Simulation summary

crystal, space group, case, theory, remark, result
tetragonal In2Ir, "I4/mcm, No. 140", -, hybrid DFT (HSE06), without LO-TO splitting, top zone-centre optical mode 208 cm⁻¹
tetragonal Ga3AgBa, "I4mm, No. 107", under biaxial strain of +0.8% in the (001) plane, DFT (r2SCAN), -, lowest ω_opt(Γ) (< 0 if imaginary) 63.90 cm⁻¹
tetragonal TaZrN, "P4/nmm, No. 129", -, DFT-PBEsol, -, DOS near E_F (about ±0.2 eV) 0.462 states/eV per atom; orientationally averaged unscreened plasma frequency 5.260 eV; Drude ħω_p (ab-plane component) 5.696 eV; unscreened plasma frequency along c 4.259 eV; orientation-averaged ρλ product 11.05 10⁻¹⁶ Ω m²; resistivity–mean free path product in the basal plane 9.516 10⁻¹⁶ Ω m²
orthorhombic SnCaSb2O8, "Cmmm, No. 65", -, MACE-MPA-0 (machine-learned potential), without LO-TO splitting, top zone-centre optical mode 728 cm⁻¹
rhombohedral ordered Mg0.8Zn0.2O, "R-3m, No. 166", pressurized to 12 GPa, LDA (VWN), -, computed band gap 3.92 eV
rhombohedral ordered GeS0.125Se0.375Te0.5, "R-3m, No. 166", -, hybrid DFT (HSE06), -, computed band gap 0.46 eV
cubic Cu3Cr, "Fm-3m, No. 225", -, DFT-PBEsol, not the ground state, net magnetization 0.85 μB/atom
hexagonal SnNi, "P63/mmc, No. 194", -, hybrid DFT (HSE06), -, lowest ω_opt(Γ) (< 0 if imaginary) 135.7 cm⁻¹